ordered AlP0.25As0.5Sb0.25 [Pmm2], V(P)⁰, 32-site supercell, all Δμ = 0 relative to the elemental phases by DFT-PBEsol => energy of formation 3.87 eV
ScAl [R-3m], neutral H interstitial, under +4.5% of biaxial strain in the (111) plane, 32-atom cell by DFT (LDA) => electronic DOS in a window of about ±0.4 eV centered on the Fermi energy 0.645 states/eV per atom
Zr2PtCu(110) [P4/mmm], 9.4 Å thick film by DFT-PBEsol => mean distance to the closest neighbouring atom 2.705 Å, z_max − z_min of the slab's atomic positions 7.233 Å, minimum interatomic distance 2.685 Å
AgIn(11-20) [P3m1], 4.9 Å thick film by optB88-vdW => electronic DOS in a window of about ±0.2 eV centered on the Fermi energy 0.473 states/eV per atom
ordered Al0.25Ga0.75P0.25As0.5Sb0.25 [P1], P(i)⁰, supercell size: 32 atoms by r2SCAN+D3(BJ)-ATM => computed largest spacing between adjacent energy levels near the Fermi level 0.462 eV, computed energy gap between occupied and unoccupied states 0.462 eV
ordered Al0.5Ga0.5As [P4/mmm] by DFT-PBE => electronic DOS in a window of about ±0.2 eV centered on the Fermi energy 0.528 states/eV per atom
GaVC2 [P1], Hg substituting for Ga (site 5 of 5), 1 in 10 by DFT-PBEsol => unit-cell parameter a 3.283 Å, lattice constant c 13.23 Å, mean dopant-site bond length (CN = 4) 2.249 Å, change in average atomic volume 1.451 %
rock-salt ZrN(001) [Fm-3m], 6.8 Å thick film by DFT-PBEsol => electronic DOS in a window of about ±0.2 eV centered on the Fermi energy 0.311 states/eV per atom
Ge2SiC(100) [Pmn21], 7.7 Å thick film by DFT (LDA) => work function φ 4.65 eV
ordered GaP0.2As0.8 [R3m] by MACE-MPA-0 (machine-learned potential) (remark: without LO-TO splitting) => highest Γ-point phonon frequency 345 1/cm
In2Ga4AsSb5 [Pm], V(Sb)⁰ (site 2 of 5), supercell size: 24 atoms by DFT-r2SCAN => electronic DOS in a window of about ±0.4 eV centered on the Fermi energy 0.147 states/eV per atom
WMoS2Te2, sheet by DFT-PBE => me* 0.62 m_e
ordered In0.25Ga0.75Se0.5S0.5 [P3m1], Ge(Ga) (next to 1 Ga and 3 S), x_Ge = 16.7% by DFT (LDA) => computed energy gap between occupied and unoccupied states 0.000 eV
ordered Hf0.5Ti0.5GeSi(100) [C2], 8.8 Å thick film by DFT-PBE => mean distance to the closest neighbouring atom 2.582 Å, z_max − z_min of the slab's atomic positions 6.821 Å, minimum interatomic distance 2.417 Å
MnCoSb4(110) [P2/m], 5.7 Å thick film by DFT-PBE => work function φ 4.29 eV
In2AlP2Sb(11-20) [P-3m1], 3.8 Å thick film by DFT-r2SCAN => mean distance to the closest neighbouring atom 2.484 Å, z_max − z_min of the slab's atomic positions 2.841 Å, minimum interatomic distance 2.328 Å
Ir3Rh [I4/mmm] by DFT-PBEsol => average volume per atom 13.9 Å3/atom
Sc2Ni2Sn [P4/mbm] by DFT-PBE => electronic DOS in a window of about ±0.2 eV centered on the Fermi energy 0.657 states/eV per atom
WSnSe4 [Imma] by PET-OMAD-S (machine-learned potential) => incompressibility 32 GPa
Si6C5Ge [Pmm2], C(Si)⁰ (site 2 of 4), supercell size: 48 atoms by DFT-PBEsol => electronic DOS in a window of about ±0.4 eV centered on the Fermi energy 0.074 states/eV per atom
eta-AuSn4(001) [Ccce], 6.7 Å thick film by DFT-PBE => electronic DOS in a window of about ±0.2 eV centered on the Fermi energy 0.558 states/eV per atom
δ-WN(11-20), 8.5 Å thick film by DFT-PBEsol => electronic DOS in a window of about ±0.2 eV centered on the Fermi energy 0.509 states/eV per atom
FePd(10-10) [P63/mmc], 9.2 Å thick film by DFT-PBEsol => mean distance to the closest neighbouring atom 2.562 Å, z_max − z_min of the slab's atomic positions 7.940 Å, minimum interatomic distance 2.472 Å
Ga3AlN4 [P3m1], (11-20) surface, 4.7 Å film by PET-OMat-S (machine-learned potential) => γ_surf 1.87 J m-2
TaNbO5 [Pmc21] by HSE06@PBE => computed Eg 4.56 eV
ordered GaSb0.5As0.5 [Pmm2], Ga(i)⁰, 24-site supercell, all Δμ = 0 relative to the elemental phases by DFT (LDA) (remark: doubtful) => energy of formation 1.86 eV
SiGe [Imm2], neutral Li interstitial, under +1.2% of biaxial strain in the (110) plane, 32-atom cell by DFT-PBEsol => greatest distance moved by any host atom 0.089 Å
SnO2(0001) [P3221], 6.4 Å thick film by DFT-PBE => mean distance to the closest neighbouring atom 1.995 Å, z_max − z_min of the slab's atomic positions 2.996 Å, minimum interatomic distance 1.943 Å
Sn6Ge3Si5 [P1], Al substituting for Sn (site 5 of 6), 1 in 12 by r2SCAN+rVV10 (remark: doubtful) => electronic DOS in a window of about ±0.4 eV centered on the Fermi energy 0.092 states/eV per atom
ordered Zr0.25Ti0.75(0001) [P63/mmc], 9.4 Å thick film by DFT-PBE => work function φ 4.33 eV
VW3(010) [Cmmm], 11.1 Å thick film by DFT-PBEsol => electronic DOS in a window of about ±0.2 eV centered on the Fermi energy 0.768 states/eV per atom
Hf2ReS3Se3, isolated sheet by DFT (LDA) => E_form -0.99 eV atom⁻¹